PBE+D3(BJ) run on ZrSSe in R3m finished: mean Fermi velocity ⟨v_F⟩ = 1.800 10⁵ m/s
PW91 run on rock-salt CdSe, [111] axis strained uniaxially by +3.6% finished: mean Fermi velocity ⟨v_F⟩ = 4.291 10⁵ m/s, strain energy E_s = 6.273 meV/atom, uniaxial tensile stress (negative in compression) = 2.448 GPa